DFT results

Crystal; Space group; System; Functional; Result
Sc5Hf2Cd2B12; P-3m1; (0001) surface, slab: large; the study of adsorption in BEEF-vdW (on RPBE's structures); BEEF-vdW ensemble spread of the O* binding energy 0.28 eV
MgPt₃Sn₅; Imm2; (031) slab, slab: large; the study of adsorption in BEEF-vdW (on RPBE's structures); "BEEF-vdW ensemble spread of the O* binding energy 0.57 eV; BEEF-vdW ensemble spread in ΔE_ads(CO) 0.17 eV; σ_BEEF-vdW(ΔE_ads(O) − ΔE_ads(CO)) 0.70 eV"
Sc₂AsP; R3̄m; (101̄4) slab, slab: large; the study of adsorption in BEEF-vdW (on RPBE's structures); BEEF-vdW ensemble spread of the O* binding energy 0.25 eV
Hf₃Si₂S; Pmmn; (001) slab, slab: large; the study of adsorption in BEEF-vdW (on RPBE's structures); BEEF-vdW ensemble spread of the O* binding energy 0.31 eV
marcasite-type CoSe₂; -; (120) slab, slab: large; the study of adsorption in BEEF-vdW (on RPBE's structures); "BEEF-vdW ensemble spread of the O* binding energy 0.16 eV; BEEF-vdW ensemble spread in ΔE_ads(OOH) 0.30 eV; σ_BEEF-vdW(ΔE_ads(O) − ΔE_ads(OOH)) 0.21 eV"
NiCu₂Ag₃Al₂; P4/nmm; (001) slab, slab: large; the study of adsorption in BEEF-vdW (on RPBE's structures); BEEF-vdW ensemble spread of the O* binding energy 0.22 eV
Sn₄Ir₃O₁₄; Cmmm; (100) slab; the study of adsorption in BEEF-vdW (on RPBE's structures); "BEEF-vdW ensemble spread of the O* binding energy 0.27 eV; BEEF-vdW ensemble spread of the Cl* binding energy 0.17 eV; BEEF-vdW ensemble standard deviation of E_ads(O) − E_ads(Cl) 0.18 eV"
RbTa₈C₄Se₈; R3m; (0001) slab; the study of adsorption in BEEF-vdW (on RPBE's structures); BEEF-vdW ensemble spread of the O* binding energy 0.13 eV
Sc2GeS; R-3m; (10-14) surface; the study of adsorption in BEEF-vdW (on RPBE's structures); BEEF-vdW ensemble spread of the O* binding energy 0.29 eV
Co₇Ni₂; P3̄1m; (0001) slab; the study of adsorption in BEEF-vdW (on RPBE's structures); BEEF-vdW ensemble spread of the O* binding energy 0.20 eV
Zr₃Si₂S; Pmmn; (001) slab, slab: large; the study of adsorption in BEEF-vdW (on RPBE's structures); BEEF-vdW ensemble spread of the O* binding energy 0.31 eV
Ta19C20; I4/m; (120) surface, slab: large; the study of adsorption in BEEF-vdW (on RPBE's structures); BEEF-vdW ensemble spread of the O* binding energy 0.46 eV
IrCu2Zn; P4/nmm; (104) surface, slab: large; the study of adsorption in BEEF-vdW (on RPBE's structures); "BEEF-vdW ensemble spread of the O* binding energy 0.29 eV; BEEF-vdW ensemble spread in ΔE_ads(CO) 0.13 eV; σ_BEEF-vdW(ΔE_ads(O) − ΔE_ads(CO)) 0.35 eV"
Sc2InB3; P-3m1; (0001) surface, slab: large; the study of adsorption in BEEF-vdW (on RPBE's structures); BEEF-vdW ensemble spread of the O* binding energy 0.25 eV
TaNi₂Pd; Pmmn; (001) slab; the study of adsorption in BEEF-vdW (on RPBE's structures); "BEEF-vdW ensemble spread of the O* binding energy 0.23 eV; BEEF-vdW ensemble spread of the C* binding energy 0.23 eV; BEEF-vdW ensemble standard deviation of E_ads(C) − E_ads(O) 0.40 eV"